Computed values

When the (100) surface of Cs2NiBr5 (I4mm) (7.5 Å film) is calculated with vdW-DF-C09, the ionization energy is 5.59 eV.